{"formula": "ordered MoSe0.5Te1.5", "sg": "Pm", "xc": "r²SCAN+D3(BJ)", "theoretical E_g [eV]": 0.00}
{"formula": "Ta2Mo5", "sg": "R-3m", "xc": "DFT (PBEsol)", "density of states within about 0.2 eV of the Fermi energy [states/eV per atom]": 0.462, "arithmetic mean of the Voigt and Reuss shear moduli [GPa]": 113.3, "E_VRH [GPa]": 297.0, "C11 [GPa]": 407.2, "C12 [GPa]": 181.0, "C13 [GPa]": 198.7}
{"formula": "InGa2Al3As6 (indium gallium aluminum arsenide)", "sg": "Pmm2", "xc": "r2SCAN meta-GGA", "lattice parameter a [Å]": 4.059, "cell length b [Å]": 12.19, "cell length c [Å]": 5.748}
{"formula": "MgAl2Se4 (magnesium aluminum selenide)", "sg": "I-4", "case": "neutral Al vacancy (VAl) (site 1 of 2), 35 atoms/cell", "xc": "DD-r²SCANH", "remark": "doubtful", "theoretical largest E_g near the Fermi energy [eV]": 1.469}
{"formula": "Ca2Au3Zn6", "sg": "P31m", "case": "neutral Ca-on-Zn antisite (8-fold site), 33-atom cell", "xc": "HSE06 hybrid DFT", "density of states within about 0.4 eV of the Fermi energy [states/eV per atom]": 0.343}
{"formula": "Pb2HgS3 (lead mercury sulfide)", "sg": "C2/m", "case": "(1 0 0) surface plane, film thickness 12.0 Å", "xc": "SCAN+rVV10", "electron affinity χ [eV]": 3.50}
{"formula": "intermetallic La5Ga2Sn", "sg": "I4/mcm", "xc": "HSE06 hybrid DFT", "density of states within about 0.4 eV of the Fermi energy [states/eV per atom]": 0.766}
{"formula": "TiNiSi-type YPdAl", "case": "(0 0 1) surface plane, film thickness 3.8 Å", "xc": "HSE06 hybrid DFT", "theoretical E_g [eV]": 0.00}
{"formula": "ordered Rb0.5K0.5CaSb", "sg": "P4mm", "case": "Sr substituting for Rb (SrRb), 1 in every 4 substituted", "xc": "BLYP", "remark": "doubtful", "total spin magnetic moment of the cell [μB]": 0.169, "highest spin magnetic moment among all atomic sites [μB]": 0.011}
{"formula": "BaSi2 (barium silicide)", "sg": "P4_332", "case": "(0 0 1) surface plane, film thickness 11.7 Å", "xc": "TASK", "work function φ [eV]": 2.62}
{"formula": "LiLaC2O6", "sg": "C2/c", "case": "neutral Li-on-La antisite, 40-atom cell, from the pure elements", "xc": "HSE06 hybrid DFT", "remark": "doubtful: it includes the strain energy of another functional's geometry", "ΔE_f [eV]": 10.60}
{"formula": "Fe8N (iron nitride)", "sg": "I4/mmm", "case": "(1 0 1) surface plane, film thickness 4.1 Å", "xc": "r²SCAN+SOC", "total magnetic moment per atom [μB/atom]": 2.49}
{"formula": "WSTe", "sg": "P-6m2", "case": "As substituting for Te (AsTe), 1 in every 8 substituted", "xc": "rev-vdW-DF2", "theoretical energy gap between occupied and unoccupied states [eV]": 0.000}
{"formula": "super-Cmcm indium monoantimonide", "case": "Ru substituting for In (RuIn) (site 1 of 2), 1 in every 12 substituted", "xc": "DFT (PBEsol)", "average distance from the dopant site to its 8 nearest neighbors [Å]": 2.886, "ΔV_atom/V_atom [%]": -2.158}
{"formula": "Ti3MoC4", "sg": "R-3m", "case": "neutral C vacancy (next to 6 Ti), 32-atom cell, from the pure elements", "xc": "MACE-MPA-0 (machine-learned potential)", "ΔE_f [eV]": 0.48}
{"formula": "intermetallic YSc2Pd4Zn", "sg": "R-3m", "case": "Li substituting for Zn (LiZn), 1 in every 4 substituted", "xc": "r²SCAN+rVV10", "density of states within about 0.4 eV of the Fermi energy [states/eV per atom]": 0.572}
{"formula": "Cd4Hg2SeTe5", "sg": "P3m1", "case": "neutral Te antisite on the Hg site (TeHg) (next to 1 Se and 3 Te), 36 atoms/cell", "xc": "HSE06 hybrid DFT", "mean radial shift ⟨Δr⟩ of the defect's first neighbours (negative if inward) [Å]": 0.155, "maximum host-atom displacement [Å]": 0.425}
{"formula": "intermetallic Ag3Al5", "sg": "P2/m", "case": "neutral Al antisite on the Ag site (AlAg) (next to 5 Ag and 7 Al), 32 atoms/cell", "xc": "DFT-LDA", "density of states within about 0.4 eV of the Fermi energy [states/eV per atom]": 0.306}
{"formula": "BeHg4Te5 (beryllium mercury telluride)", "sg": "Cm", "case": "(0 1 0) surface plane, film thickness 6.7 Å", "xc": "HSE06 hybrid DFT", "specific surface energy [J m-2]": 0.15}
{"formula": "ordered AgAlS0.5Se1.5", "sg": "C2", "xc": "HSE06 hybrid DFT", "theoretical E_g [eV]": 2.51}
{"formula": "intermetallic Ba2Pt3PdGa4", "sg": "C222", "case": "neutral Ga vacancy (VGa) (site 2 of 3), 30-atom simulation cell, with respect to the elemental phases", "xc": "PET-MAD-S 1.6 (machine-learned potential)", "ΔE_f [eV]": 1.53}
{"formula": "intermetallic ScZr2Co", "sg": "Pnma", "case": "(1 0 0) surface plane, film thickness 15.4 Å", "xc": "DFT (PBEsol)", "work function φ [eV]": 3.62}
{"formula": "FeRh2Al3", "sg": "P4/mmm", "case": "(110) surface, 6.2 Å film", "xc": "DFT (PBEsol)", "work function φ [eV]": 4.85}
{"formula": "Mg3Au2In", "sg": "P4/mmm", "case": "(110) surface, 9.4 Å film", "xc": "HSE06 hybrid DFT", "theoretical E_g [eV]": 0.00}
{"formula": "MnTeMoO6", "case": "S substituting for O (3-fold site) in a sheet, 1 in 24", "xc": "HSE06 hybrid DFT", "remark": "not the ground state; doubtful", "ionization potential (IP) [eV]": 6.76}
{"formula": "intermetallic IrIn2", "sg": "Fm-3m", "case": "neutral interstitial Ir (Ir_i), 24-atom supercell, Ir-rich conditions", "xc": "HSE06 hybrid DFT", "remark": "doubtful: it includes the strain energy of another functional's geometry", "ΔE_f [eV]": -0.57}
{"formula": "Hf2S (dihafnium sulfide)", "sg": "P6_3/mmc", "case": "(11-20) surface plane, film thickness 10.0 Å", "xc": "HSE06 hybrid DFT", "work function φ [eV]": 3.31}
{"formula": "intermetallic WPd3Cu2", "sg": "P4/mmm", "xc": "DFT-LDA", "density of states within about 0.4 eV of the Fermi energy [states/eV per atom]": 0.659}
{"formula": "ordered Sc2Al0.5In0.5Si2", "sg": "P4/m", "xc": "HSE06 hybrid DFT", "remark": "doubtful: it includes the strain energy of another functional's geometry", "heat of formation [eV per atom]": -0.71}
{"formula": "Pb2SeO4F2", "sg": "C2/c", "case": "(0 0 1) surface plane, film thickness 8.3 Å", "xc": "DFT-LDA", "ionization potential (IP) [eV]": 6.41}
{"formula": "Ba8IrO2", "sg": "P-1", "case": "neutral Ba vacancy (4-fold site), 33-atom cell", "xc": "r2SCAN meta-GGA", "mean radial shift ⟨Δr⟩ of the defect's first neighbours (negative if inward) [Å]": 2.098, "maximum host-atom displacement [Å]": 2.099}
{"formula": "Ag2CdSnS4 (silver cadmium tin sulfide)", "sg": "I-42m", "case": "Bi substituting for S (BiS), 1 in every 16 substituted", "xc": "r2SCAN meta-GGA", "substitution energy E_sub [eV]": 1.97}